Computed values

tetragonal Ru4CuAl5 intermetallic [P4/mmm] was studied in MACE-MPA-0 (machine-learned potential), where its lowest optical phonon at the zone centre (negative if imaginary) equals 74.47 cm⁻¹.
orthorhombic SrV10O15 (strontium vanadium oxide) [Cmce] (uniaxially strained by +3% along [010]) was studied in GGA-PBEsol, where its lowest optical phonon at the zone centre (negative if imaginary) equals -90.21 cm⁻¹.
Within PET-OMat-S (machine-learned potential), tetragonal Fe3Co4Si (iron cobalt silicide) [I4/mmm] is found to have a lowest optical phonon at the zone centre (negative if imaginary) of 170.7 cm⁻¹.
Within PET-OMat-S (machine-learned potential), tetragonal YMnCoGe2 (yttrium manganese cobalt germanide) [I-4m2] is found to have a lowest optical phonon at the zone centre (negative if imaginary) of 105.5 cm⁻¹.
tetragonal In3CuAs2S2 [P-4m2] was studied in GGA-PBEsol, where its lowest optical phonon at the zone centre (negative if imaginary) equals 40.87 cm⁻¹.
orthorhombic NaAgF2 (sodium silver fluoride) [Pmma] was studied in SevenNet-0 (machine-learned potential), where its lowest optical phonon at the zone centre (negative if imaginary) equals 43.63 cm⁻¹.
trigonal GaIn7Sb5As3 [P3m1] was studied in PET-OMat-S+D3(BJ) (machine-learned potential), where its lowest optical phonon at the zone centre (negative if imaginary) equals 14.21 cm⁻¹.
Pd4CuGa [C2/m] was studied in PET-OMAD-S (machine-learned potential), where its lowest optical phonon at the zone centre (negative if imaginary) equals 65.62 cm⁻¹.
Within PET-MAD-S 1.6 (machine-learned potential), cubic MgSn3C (magnesium tin carbide) [Pm-3m] is found to have a lowest optical phonon at the zone centre (negative if imaginary) of -89.43 cm⁻¹.
Ga3AlNP3 [Amm2] was studied in GGA-PBEsol, where its lowest optical phonon at the zone centre (negative if imaginary) equals 76.43 cm⁻¹.
C15Bi2O15W3 [P-1] was studied in r2SCAN+rVV10, where its lowest optical phonon at the zone centre (negative if imaginary) equals 16.92 cm⁻¹.
cubic YNiAu4 intermetallic [F-43m] was studied in SevenNet-l3i5 (machine-learned potential), where its lowest optical phonon at the zone centre (negative if imaginary) equals -86.83 cm⁻¹.